Calculated properties

HSE06 on r2SCAN geometries predicts that an In atom (bonded to 6 O; 2.87 Å from the defect) at interstitial H (charge -1; as a hydroxyl; nearest metals Zn at 2.5 Å, Ga at 2.8 Å, In at 2.9 Å, Zn at 3.0 Å and Ga at 3.1 Å) in amorphous InGaZnO$_{4}$ quenched at 270 K/ps (remark: such values missed their lab check, which had only other elements; a learned potential made the glass; metals trap two of the electrons, and in HSE06 such forms are almost never as stable as charge +1; includes a lasting rearrangement of the glass) has a quadrupole coupling C_Q of ¹¹⁵In of 257 MHz.